When monoclinic HfN2SZr (Cm, No. 8) is calculated with r2SCAN meta-GGA, the conduction-band effective mass is 0.60 m_e.
When rhombohedral GaInO3(0001) surface (R-3, No. 148) (t_film = 14.1 Å) is calculated with DFT (PBEsol), the IP is 6.21 eV.
We ran DFT-LDA on the (110) surface of zinc-blende InSb (F-43m) (14.1 Å film) and found that its electron affinity (EA) is 4.41 eV. In the lab, it shows an electron affinity of 4.59 eV (single crystal, (110) face, photoelectric threshold minus gap).
When a sheet of Bi2SeTe2 (R3m) (3 layers) is calculated with rev-vdW-DF2 (remark: doubtful), the IP is 5.88 eV.